* gaseous MoOI2, name: diiodooxomolybdenum: B2GP-PLYP-D3(BJ)//ωB97X-D3(BJ) (remark: not checked against measurements) AIE 8.28 eV, adiabatic EA 2.25 eV
* gaseous n-C3F7, name: heptafluoropropyl radical: B2GP-PLYP-D3(BJ)//ωB97X-D3(BJ) AIE 9.19 eV, adiabatic EA 1.90 eV
* gaseous RhOF2, name: difluorooxorhodium: ωB97M-V//ωB97X-D3(BJ) (remark: not checked against measurements; a ground state's spin is unsure) AIE 11.48 eV
* gaseous AsF2Cl, name: chlorodifluoroarsine: CCSD(T)//ωB97X-D3(BJ) (remark: not checked against measurements) AIE 11.43 eV, adiabatic EA 1.15 eV, anion vertical electron detachment energy (VEDE) 3.49 eV